ordered W₀.₇₅Mo₀.₂₅Te₂ (P-6m2), As-for-Te substitution (site 1 of 4), with 12.5% arsenic
functional: PBEsol0
remark: doubtful: the cells may differ in a second way, such as a distortion that only some of them made, so their differences needn't come from the stated change
net spin moment of the cell: 0.125 μB
largest spin moment on one atom: 0.061 μB